DFT results

Ga2AlN2As in P63mc by HSE06 → theoretical band gap 0.00 eV